At the DFT (r2SCAN) level, rhombohedral GaCrV₃Se₈ (R3m) (at a temperature of 600 K) shows a median free path (heat carriers) of 42 nm, a median speed (heat carriers) of 2.5 km/s and a median lifetime (heat carriers) of 15 ps.
At the r²SCAN+U level, h-MnScO₃ (at a temperature of 300 K) shows a median free path (heat carriers) of 50 nm, a median speed (heat carriers) of 4.4 km/s and a median lifetime (heat carriers) of 8.0 ps.
According to r²SCAN+rVV10, defect chalcopyrite CdIn₂Te₄ (at a temperature of 600 K) has a median free path (heat carriers) of 26 nm, a median speed (heat carriers) of 1.4 km/s and a median lifetime (heat carriers) of 16 ps.
At the r²SCAN+rVV10 level, Cu6TaNbTe8 (P-4m2) (at 300 K) shows a median free path (heat carriers) of 93 nm, a median speed (heat carriers) of 1.6 km/s and a median lifetime (heat carriers) of 51 ps.